- YMg11Al (C2/m): r2SCAN Y 4d PDOS at EF (states/eV/Y atom) 1.08, Al 3p PDOS at EF (states/eV/Al atom) 0.36
- tetragonal molybdenum chromium silicide (Mo5CrSi2) (#115): r2SCAN atomic volume 14.2 Å^3/atom